Simulation summary

WC gives a two-dimensional (2D) nanosheet of Hf2S3Se a CBM depth below vacuum of 5.09 eV.

PBE gives a two-dimensional (2D) nanosheet of SnBiSbTe4 (space group R3m, #160) (2-layer slab) (remark: doubtful) a CBM depth below vacuum of 4.33 eV.

WC gives the (100) surface of cotunnite (PbCl2) (space group Pnma) (7.5 Å film) a CBM depth below vacuum of 2.68 eV.

optB88-vdW gives a two-dimensional (2D) nanosheet of In3Se2S (space group Cm, #8) (2-layer slab) (remark: doubtful) a CBM depth below vacuum of 4.84 eV.

HSE06@PBE gives the (11-20) surface plane of ZnSiN2 (space group P3m1, #156) (6.2 Å thick film) a CBM depth below vacuum of 3.76 eV.

PBE gives the (100) surface of Pb5S3Se2 (space group Imm2) (8.6 Å film) a CBM depth below vacuum of 3.33 eV.

r2SCAN+D3(BJ)-ATM predicts that the (0 1 0) surface plane of baddeleyite-type TaNO (10.1 Å thick film) has a CBM depth below vacuum of 2.26 eV.

HSE06 predicts that the (11-20) surface of GaAl3Sb4 (space group R3m) (6.5 Å film) (remark: doubtful: the step to a band edge, which was taken from another method's bands, may not hold here) has a CBM depth below vacuum of 4.77 eV.